Calculated properties

Within r2SCAN+rVV10, Lu-doped wurtzite AlN with Lu on 33.3% of cation sites (film orientation (0001), -3% biaxial strain, Al32Lu16N48 simulation cell, one quasi-random structure) is found to have a unit-cell volume per cation site of 23.55 Å3, a lattice parameter ratio c/a of 1.641, an average internal cell parameter u, in units of c of 0.3787 and an average in-plane normal stress, (σ_1 + σ_2)/2, tension positive of -9.2 GPa.

The band of the O-H stretch of OH bonded to Si (one mode per cell) at the reacting site after the step O-H* + O-SiMe2(NMe2)* → (O)2SiMe2* + HNMe2 (earlier: SiMe2(NMe2)2 binds at O-H and loses NMe2 as HNMe2) on amorphous SiO2 with 4.1 OH/nm² (cell area 1.5 nm²) was studied in DFT-PBEsol (remark: such values missed their lab check in r2SCAN+rVV10; one small patch, and a learned potential made the glass; the product may have lower forms), where its wave number (harmonic) equals 3706 cm^-1.

The reaction B(C2H5)3(g) → B(C2H5)2* + C2H5* (dissociative adsorption; B(C2H5)2 goes to the N atom and C2H5 to the In atom) at two bonded surface atoms (bare In and bare N) on clean InN(10-10) (1.61 nm² cell) was studied in HSE06-D3(BJ)//r2SCAN+rVV10 (remark: not checked against measurements), where its E_ads of the unreacted molecule (negative = bound) equals -2.01 eV and its ΔE_rxn from the separated reactants to the product equals -3.10 eV.

the gas-phase reaction HfCp2(NH2)2 → HfCp2(NH2) + NH2 was studied in a collision-limit estimate on CCSD(T)//PBE0-D3(BJ) (remark: not checked against measurements), where its log10(k∞,max/s⁻¹) at 200 °C equals -21.9, its log10(k∞,max/s⁻¹) at 300 °C equals -15.0 and its log10(k∞,max/s⁻¹) at 400 °C equals -10.1.

The ligand transfer F* + AlCl(CH3)2 → Cl* + AlF(CH3)2, which hands Cl to a top Hf atom (originally bonded to 6 F) on non-crystalline HfF4 (1.39 nm² surface cell) was studied in transition-state theory on rev-vdW-DF2//r2SCAN+rVV10 (remark: r2SCAN+rVV10 missed its lab check on barriers; a barrierless path may exist; a ligand has nearly transferred in the adsorbed state; a lower path may exist; much of the barrier may be the way back from a partly reacted state; one site of one small amorphous model; the products lie above the transition state), where its log10 k (k in s⁻¹) at 150 °C, starting from the adsorbed state equals 3.0, its log10 k (k in s⁻¹) at 250 °C, starting from the adsorbed state equals 5.0 and its log10 k (k in s⁻¹) at 350 °C, starting from the adsorbed state equals 6.4.

the reaction Ru(CH3)Cp(CO)* → RuCp(CO)* + CH3* on Ru(0001) was studied in harmonic transition-state theory on RPBE//rev-vdW-DF2, where its log10 of the rate constant of the forward reaction in s⁻¹ at 200 °C equals 13.0, its log10 of the rate constant of the forward reaction in s⁻¹ at 300 °C equals 13.1, its log10 of the rate constant of the forward reaction in s⁻¹ at 400 °C equals 13.1 and its log10(k_rev/s⁻¹) at 300 °C, per site at unit coverages equals 4.9.

an isolated pair of neutral I and Xe atoms (lowest electronic state found, relative to the separate atoms) was studied in scalar-relativistic PBE0 (remark: not checked against measurements), where its E_int at R = 0.35 Å equals 10199.7 eV, its E_int at R = 0.4 Å equals 7142.7 eV, its E_int at R = 0.45 Å equals 5127.6 eV, its E_int at R = 0.5 Å equals 3781.2 eV, its E_int at R = 0.6 Å equals 2104.4 eV and its E_int at R = 0.7 Å equals 1268.6 eV.

Within DFT-r2SCAN, SrAlSi [P-6m2] (r2SCAN lattice parameters and atomic positions) is found to have a ballistic conductance per unit area across the (0001) plane of 0.282 ×10¹⁵ S/m², a ballistic conductance per unit area across the (10-10) plane of 0.414 ×10¹⁵ S/m², a ballistic conductance per unit area across the (11-20) plane of 0.410 ×10¹⁵ S/m² and a ballistic conductance per unit area across the (10-11) plane of 0.379 ×10¹⁵ S/m².

Within r2SCAN+rVV10//rev-vdW-DF2, scission of CH3C(C)CH3* into CH3C(C)CH2* and H* on γ-TiAl(110) terminated by Al (remark: the same calculation in rev-vdW-DF2 missed its lab check; the slab's lower magnetic state isn't used) is found to have an E_TS − E_IS, with the adsorbed reactant as initial state of 1.23 eV.

Within HSE06 on r2SCAN+rVV10 geometries, scandium-doped Hf0.5Zr0.5O2, antipolar orthorhombic phase (Pbca), 6.25% of cation sites doped, 1.56% of oxygen sites vacant as compensation (in-plane lattice fixed to the polar phase's (111) plane at +2% biaxial strain, most stable orientation of this phase, one Hf15Zr15Sc2O63 special quasirandom structure) (remark: not checked against measurements) is found to have an energy relative to the polar orthorhombic Pca2_1 film of -0.1 meV per formula unit.

Within ωB97X-D3(BJ), gaseous AlMe(NEt2) (name: (diethylamido)(methyl)aluminium) is found to have a Hirshfeld charge q(Al) of 0.35 e, a methyl ligand charge (Hirshfeld) of -0.17 e, a net Hirshfeld charge on the diethylamide ligand of -0.18 e, a spin population (Hirshfeld) of the aluminum atom of 0.80, a Hirshfeld spin population of the methyl group of 0.12 and a Hirshfeld spin population on the NEt2 ligand of 0.08.

Ni on Si's site paired with one Si vacancy in NiSi2 [Fm-3m] was studied in RPBE (remark: not checked against measurements; which defect holds an off-stoichiometry is unsure), where its association energy (positive if bound) for Si vacancy and Ni on Si's site equals -0.08 eV.